DFT results

formula; space group; case; method; remark; result; measured
BaHgS₂; Pmc2₁, #26; -; r2SCANh, of the electrons alone, at long wavelengths; -; "birefringence Δn 0.028; index of refraction 2.371"; -
alpha2-GaTi₃; -; -; r²SCAN; -; "transport spin polarisation P_t (negative for minority spin) 0.00 %; smallest principal value of the plasma frequency tensor 1.96 eV; maximum directional plasma frequency ω_p,max 3.16 eV; product of bulk resistivity and electron mean free path 22.9 10⁻¹⁶ Ω m²; ρλ figure of merit along the optimum axis 14.1 10⁻¹⁶ Ω m²; ρλ figure of merit along the least favorable axis 33.4 10⁻¹⁶ Ω m²"; -
CsS₄Sb₂; P1̄, #2; -; r²SCAN; -; average volume per atom 30 Å³ per atom; -
Hf2Ti2N3; C2/m; (201) surface; r²SCAN; -; WF 3.4 eV; -
ordered Mg₀.₇₅Zn₀.₂₅Te; I4̄2m, #121; -; DD-r2SCANH with spin-orbit coupling; -; calculated E_gap 3.4 eV; -
EuCd2I6; P-31m; -; r2SCAN+rVV10; -; ΔE_f -1.1 eV atom⁻¹; -
CdMg₅S₆; C2/m, #12; -; HSE06; -; calculated E_gap 3.1 eV; -
Tm2Hg; I4/mmm; (110) surface; r2SCAN+rVV10; -; WF 3.4 eV; -
FeMgO₄; P2/c, #13; -; r²SCAN; -; magnetic moment per atom 0.0 μB per atom; -
Y5Au2Si2; Cmce; (001) surface; r²SCAN; -; surface energy σ 1.2 J m-2; -
S₅SnTb₂; Pbam, #55; -; r²SCAN; -; "calculated density 5.91 g cm⁻³; decomposition energy (negative if stable) 8 meV atom⁻¹"; density 6.002 g/cm³ (orthorhombic, from X-ray cell)
Co₅Ga₄Mn; R3̄m, #166; -; r²SCAN; -; average volume per atom 12 Å³ per atom; -
AgCuHgSiS4; Pc; -; r2SCAN+rVV10; -; average volume per atom 20 Å³ per atom; -
BaMgO₂; P3₁21, #152; -; derived from AMSET without the carriers' screening of phonons (r2SCAN's bands fitted to HSE06's, with spin-orbit coupling), and from the phonons' Boltzmann equation (r2SCAN); -; peak n-type ZT at 900 K with the lattice thermal conductivity scaled from 300 K 0.0991; -
kesterite Ag₂S₄SiZn; -; -; r2SCAN+rVV10; -; "shear modulus 17 GPa; Young's modulus of elasticity 47 GPa"; -
MoO₄Sc; P1̄, #2; no spin; r²SCAN; -; "calculated density 4.95 g cm⁻³; cohesive energy 6.31 eV atom⁻¹"; -
Zn4BeS5; I-4; -; r²SCAN; -; ΔE_f -1.0 eV atom⁻¹; -
Cu₂Te₃; C2/m, #12; -; rev-vdW-DF2; -; magnetic moment per atom 0.0 μB per atom; -
Cu₈O₂₃Sr₁₆; P1̄, #2; -; Boltzmann equation in r2SCAN+U; without scattering by spins; "κ_L,max/κ_L,min (r2SCAN+U, 300 K) 1.21; smallest eigenvalue of the κ_lat tensor (r2SCAN+U, T = 300 K) 4.64 W/(m·K); average lattice thermal conductivity at 300 K from the Boltzmann transport equation with r2SCAN+U 5.22 W/(m·K)"; -
SnVO4; Cmmm; -; Boltzmann equation in r2SCAN+U; -; "wave-like tunneling fraction of the lattice thermal conductivity at 300 K from the Boltzmann transport equation with r2SCAN+U 1.94 %; mean fractional linewidth ⟨Γ/ω⟩ at T = 300 K from the r2SCAN+U phonon Boltzmann equation 1.69 %"; -
chalcopyrite AgAlS2; I-42d; -; strained cells' stresses (r2SCAN); -; longitudinal modulus used as AMSET input 97 GPa; -
Fe7Ti3O15; P-1; gap: own, wavelength: 589, thickness: 50; r2SCAN+U with independent particles and r2SCAN+U's gap, where absorption reaches 1 per μm; by direct transitions alone, 0.08 eV above the indirect gap; E(α = 1 μm⁻¹) 1.47 eV; -
Al₃CuRu₂; P3̄m1, #164; -; r²SCAN; -; "shear modulus 79 GPa; Young's modulus of elasticity 208 GPa"; -
NbO₈Ti₃; P2/m, #10; (102̄) slab; r2SCAN+rVV10; -; WF 4.8 eV; -